Calculated properties

According to PBEsol ΔSCF on r2SCAN+rVV10 geometries, a surface Si atom (bonded to O and 2 Ge, and to O of the adsorbate; 1.2 Å below the adsorbate-free surface's top heavy atom) beside adsorbed atomic O on (OH + H)/Si0.5Ge0.5(100) (Si–OH and Ge–H on each dimer, alternate sides of the row) (0.82 nm⁻² coverage) (remark: one random arrangement of the alloy; a bond of the surface opens) has a core-level Si 2p3/2 binding energy (from the vacuum level of the adsorbate-free surface, calibrated to one measured line) of 105.24 eV and a core-level Si 2p3/2 binding-energy shift (relative to the substrate's own line) of 1.48 eV.

At the transition-state theory with Eckart tunneling on r2SCAN-D4//ωB97X-D3(BJ) level, the reaction of TaF5 with HBr to form TaBrF4 and HF in the gas phase (remark: the same calculation in ωB97M-V missed its lab check on rates) shows a log10 of the rate constant in cm³ molecule⁻¹ s⁻¹ (100 °C, high-pressure limit) of -15.2, a log10 of the rate constant in cm³ molecule⁻¹ s⁻¹ (200 °C, high-pressure limit) of -14.7, a log10 of the rate constant in cm³ molecule⁻¹ s⁻¹ (300 °C, high-pressure limit) of -14.3 and a log10 of the rate constant in cm³ molecule⁻¹ s⁻¹ (400 °C, high-pressure limit) of -14.1.

At the r2SCAN with semicore states level, an In atom (bonded to 6 O at 2.10 to 2.30 Å) in In-Ga-Zn oxide (amorphous, 2:3:1 metal atomic ratio) (melt-quench model no. 5, without defects) (remark: such values missed their lab check, which had only other elements; a learned potential made the glass) shows a quadrupole coupling C_Q of ¹¹⁵In of 248 MHz.

At the LAK on r2SCAN geometries level, an In atom (bonded to 5 O; 2.63 Å from the defect) at interstitial H (charge +1; as a hydroxyl; nearest metals Zn at 2.5 Å, In at 2.6 Å, In at 2.6 Å, In at 2.7 Å and In at 3.1 Å) in In-Zn-O in the amorphous phase (In:Zn at. ratio 1:1) (remark: such values missed their lab check, which had only other elements; a learned potential made the glass; includes a lasting rearrangement of the glass) shows a quadrupole coupling C_Q of ¹¹⁵In of 291 MHz.

At the PBEsol on r2SCAN geometries level, Ge substituting for Zr in amorphous Zr41Si11N48 (mean across local environments, one per site) (remark: not checked against measurements; a learned potential made the glass) shows a substitution energy (against bulk Ge and bulk Zr) of 4.08 eV.

At the r2SCAN+rVV10 level, a C atom (bonded to H, 2 C and Ru; C-C 1.44 to 1.48 Å, C-Ru 2.14 Å; one of 2 alike) of intact adsorbed Ru(EtCp)2 on bare Pd(111) (coverage 0.95 per nm²) (remark: partly dissociated, with a bond stretched by over 18%) shows a bond length C-H of 1.09 Å and a height above the adsorbate-free surface's top heavy atom of 3.1 Å.

At the r2SCAN+rVV10 level, one F atom on free-standing monolayer 1H-WSe2 with two Se vacancies, one in each face and as close as they can be (remark: barely checked against measurements) shows a binding energy (at its deepest site, against the free atom, positive if bound) of 4.06 eV, an energy relative to ½ F2 (at its deepest site) of -3.22 eV and an energy relative to an adatom on the pristine sheet (at its deepest site) of -2.54 eV.

According to DFT-r2SCAN, PtAl2 (platinum dialuminide) [Fm-3m] (cubic fluorite, shear plane (111), shear direction [-1-12], all other σij = 0) has a strain energy (at 1.4% shear strain) of 0.4 meV/atom, a strain energy (at 3.5% shear strain) of 2.5 meV/atom, a strain energy (at 7% shear strain) of 9.1 meV/atom and a strain energy (at 8.8% shear strain) of 13.5 meV/atom.

At the rev-vdW-DF2 level, N(CH3)3 adsorbate on Al/Cu-terminated θ-phase CuAl2(101) shows a shortest bond from adsorbate N to surface Al of 2.15 Å and a C-N bond length within the adsorbate of 1.48 Å.

At the r2SCAN+rVV10 level, H/1H-WS2 (one H atom, pristine free-standing monolayer) (remark: r2SCAN+rVV10 missed the one such barrier measured; bonds of the sheet break open) shows an energy relative to the free atom (at the transition state for passing through) of 0.54 eV and an energy relative to ½ H2 (at the transition state for passing through) of 2.87 eV.

At the PBE0-D3(BJ)/SMD//B3LYP-D4 level, H3O⁺-assisted hydrolysis of SiF3–NHCH3 (a cluster mimicking SiCN) at the Si–N bond in water (1 M etchant, 3 more waters treated explicitly, associative channel) (remark: this method missed its lab check; the change with temperature is unreliable; probably too high, as the hydronium must stay beside the bond; ωB97M-V's Si-N barriers are far below those from measured etch rates) shows a log10 of the Eyring rate per bond in s⁻¹ (80 °C, 1 mol/L of etchant) of 4.5 and a log10 of the Eyring rate per bond in s⁻¹ (160 °C, 1 mol/L of etchant) of 4.6.

At the r2SCAN+rVV10 level, the reaction O-H* + O-B(NMe2)2* → (O)2B(NMe2)* + HNMe2 (later ligand exchange; following O-H* + B(NMe2)3 → O-B(NMe2)2* + HNMe2; the grafted B is bonded to one O of the surface) on a-SiO2 (4.1 OH/nm²) (slab area 1.45 nm² per cell) (remark: one patch of a glass that a learned potential made) shows a highest occupied level of the slab (after the step, with any gaseous product gone, relative to vacuum) of -5.97 eV, a lowest unoccupied level of the slab (after the step, with any gaseous product gone, relative to vacuum) of -1.84 eV and a change in the cell's outward dipole (after the step, with any gaseous product gone, from the surface before the step) of -0.19 e Å.

At the r2SCAN on r2SCAN+rVV10 geometries level, an Al atom (in AlCl2; bonded to 2 Cl, and to 3 O of the surface) of the adsorbed product of the step O-H* + AlCl3 → O-AlCl2* + HCl on amorphous Ta2O5 with 4.7 OH per nm² (coverage 0.79 per nm²) (remark: one small patch, and a learned potential made the glass; the surface is metastable, as it has a lower form; the product may have lower forms) shows a Bader charge of Al (ground state) of 2.47 e, a Bader charge of Al (with the core hole, counting its charge) of 2.79 e and an adsorbate's gain of Bader electrons with the core hole (which overstates the charge transfer) of 0.31.

According to r2SCAN ΔSCF on r2SCAN+rVV10 geometries, a C atom (in C2H5Zn; bonded to 2 H, C and Zn) of reacted ZnEt2 (split into C2H5Zn (on N) and C2H5 (on Si)) on clean β-Si3N4(10-10) surface (0.76 nm⁻² coverage) (remark: its lab check passed, but had no case like this; other products may be lower) has a core-level C 1s binding energy (from the vacuum level of the adsorbate-free surface, calibrated to one measured line) of 289.00 eV.

At the rev-vdW-DF2 level, TaBr5 adsorbed on an aluminum-terminated Al3Ta(110) slab precovered with 17.9 tantalum atoms per nm² (cell cross-section 1.4 nm^2) (remark: this method missed its lab check on clean surfaces; an adsorbed state may be short-lived; it may split as it lands) shows an adsorption energy (negative if bound) of -7.13 eV and a change in adsorption energy from the clean surface (positive if weaker) of -4.78 eV.

At the r2SCAN molecular dynamics level, the recoil ejection of Zr from the surface of hydroxylated monoclinic-ZrO2(-111) slab with 4.5 nm⁻² bridging OH (kick along the outward normal to the Zr atom, which has 6 Zr-O bonds to the surface and lies 2.05 Å below the highest atom, 1.33 nm² cell at 0 K, one trajectory after a recoil of 23.0 eV, the departing fragment being the kicked atoms with any ligands that hung on them, less any that have broken away) (remark: may be off, as the trajectory didn't conserve energy well) shows a rise of the departing fragment (at 7.85 fs) of 0.54 Å, a rise of the departing fragment (at 16.21 fs) of 1.07 Å, a rise of the departing fragment (at 23.68 fs) of 1.51 Å, a rise of the departing fragment (at 34.18 fs) of 2.03 Å, a rise of the departing fragment (at 47.68 fs) of 2.54 Å and a rise of the departing fragment (at 64.18 fs) of 3.02 Å.

According to LAK on r2SCAN geometries, a Ga atom (bonded to 4 O at 1.83 to 1.90 Å) (the 3rd highest in coupling of 3 such) in Ga-Zn-O in the amorphous phase (Ga:Zn at. ratio 2:1) (melt-quench model no. 6, without defects) (remark: such values missed their lab check; a learned potential made the glass) has a quadrupole coupling C_Q of ⁷¹Ga of -16.1 MHz.

At the RPBE//r2SCAN+rVV10 level, the reaction In(acnac)3* → In vacancy + In(acnac)3(g) (acnac = 4-iminopent-2-en-2-olate) at a top In atom (originally bonded to 6 F) on (01-12) InF3 surface (1.17 nm^2 surface supercell) (remark: not checked against measurements; a state may be metastable; crowded by its periodic images) shows a desorption energy of the etch product of -0.37 eV.

At the DFT-HSE06 level, substitutional B on the As site in InAl3As4 [P-43m] (atomically ordered alloy) (remark: not converged with the cell's size) shows a transition level above valence band (0/-1) of 0.44 eV, a transition level below conduction band (0/-1) of 1.71 eV, a transition level above valence band (-1/-2) of 0.71 eV and a transition level below conduction band (-1/-2) of 1.44 eV.

At the DFT-r2SCAN level, an O vacancy next to an interstitial H atom in zircon (ZrSiO4) (defect charge of -3) shows a Bader charge of Si (one atom 1.4 Å from the defect's centre) of 1.78 e, a Bader charge of Zr (one atom 1.6 Å from the defect's centre) of 1.93 e, a Bader charge of Zr (one atom 2.1 Å from the defect's centre) of 2.33 e, a Bader charge of O (one atom 2.3 Å from the defect's centre) of -1.46 e, a Bader charge of O (one atom 2.5 Å from the defect's centre) of -1.51 e and a Bader charge of O (one atom 2.6 Å from the defect's centre, the lower in value of 2 sorts there) of -1.49 e.

According to ωB97X-D3(BJ), gaseous IrH(CH2CHCH2)(SiH3)(CO)2 has a dipole moment of 3.40 D.

At the DFT-HSE06 level, a V_O–F pair near the orthorhombic Hf0.5Zr0.5O2(100)/amorphous SiO2 heterointerface (within non-crystalline SiO2, 1.9 Å from interface no. 1) (remark: one site in one model; this method missed its lab check) shows an isotropic Si-29 hyperfine coupling of the atom with the most spin (charge state 0) of -1455.9 MHz.

According to B3LYP-D4/C-PCM, the second intermediate in the aqueous cleavage of the Si-Si bond of SiH(OH)-SiH2 in the ring SiH(OH)(SiH2)5 (a cluster model of amorphous silicon) by HF (3 further explicit waters, etchant at 1 mol/L, associative path; at this point: with the bond broken and a new group on the center) has a Si-Si distance (bond to the leaving group) of 4.215 Å, a Si-F distance (new bond) of 1.635 Å and an angle between the new bond and the bond to the leaving group of 104 degrees.

At the PBE0-D4//rev-vdW-DF2 level, the sublimation 1/2 Zr2(C7H17N2O)2(OEt)6(s) → ZrC13H32N2O4(g) (C7H17N2O has SMILES CN(C)CC([O-])CN(C)C) (molecular crystal, space group P-1, 2 formula units per primitive cell, hypothetical packing copied from the Ti analogue, an ordered model of a disordered crystal) (remark: the same calculation in rev-vdW-DF2 missed its lab check on differences between like compounds) shows a static sublimation energy (no vibrations) of 145.4 kJ/mol and a sublimation enthalpy at 298 K (estimated as the static energy minus 2RT) of 140.4 kJ/mol.